{"compound": "Hf2Ta3VC4", "space_group": "C2, no. 5", "method": "DFT (r2SCAN)", "mean distance from V to its 4 nearest neighbours [Å]": 2.085, "mean distance from Ta to its 4 nearest neighbours [Å]": 2.162}
{"compound": "Cs2AlVTe4", "space_group": "C2, no. 5", "method": "DFT (r2SCAN)", "mean distance from V to its 4 nearest neighbours [Å]": 2.648, "mean distance from Al to its 4 nearest neighbours [Å]": 2.627}